First-principles data

Within DFT (r2SCAN), F diffusion in bulk Cu (remark: this method missed its lab check) is found to have an energy of F in the substitutional position above its ground-state configuration there of 0.00 eV, an E(F_Cu + V_Cu pair) − E(most stable F state there) of 0.45 eV and an excess energy of F on an interstitial site over the most favorable F configuration there of 0.90 eV. Within DFT (r2SCAN), F diffusion along the Rh(111)/O-terminated α-quartz SiO2(0001) coincidence interface (matched at 13:4 surface cells, rotated by 13.9°, SiO2 strained by -1.5% and -1.5%) (remark: this method missed its lab check; an idealized interface; a lower state lies just beyond the searched zone) is found to have an energy of F in the substitutional position above its ground-state configuration there of 0.00 eV.